First-principles data

crystal, symmetry, case, theory, remark, result
LuO⁻ + F dissociation channel of electron attachment to an isolated LuOF molecule, -, -, CCSD(T)//ωB97X-D3(BJ), not checked against measurements, minimum energy thermochemically required for the reaction at 0 K 4.05 eV
NbCl5 adsorbed on a β-Si3N4(0001) surface terminated with 6.0 NH2 nm⁻² and 6.0 NH nm⁻², -, molecularly adsorbed at 0.67 per nm², ωB97M-V//r2SCAN+rVV10, not checked against measurements, ΔE_ads (negative means binding) -1.49 eV
B2 RuAl, Pm-3m, Ir on Ru's site, PBEsol, not checked against measurements, formation energy relative to the unstrained crystal at -1.5% hydrostatic volume strain 3 meV; formation energy relative to the unstrained crystal at +1.5% hydrostatic volume strain -2 meV; ΔEf at -2% biaxial strain in the (001) plane 14 meV; ΔEf at +2% biaxial strain in the (001) plane 7 meV; ΔEf at -1% strain under uniaxial stress along [100] 2 meV; ΔEf at +1% strain under uniaxial stress along [100] 0 meV
free-standing (-111) slab of monoclinic (P21/c) HfO2 with 8 cation layers, -, each face losing 4 O per 44 Å² and gaining 2 F for every O lost, one-shot HSE06 on r2SCAN+rVV10 orbitals and geometries, not checked against measurements; the k-mesh can miss a band edge, ionization energy averaged over both surfaces 10.72 eV; mean electron affinity of the two faces 4.91 eV; calculated VBM–CBM gap (counting any surface states) 5.8 eV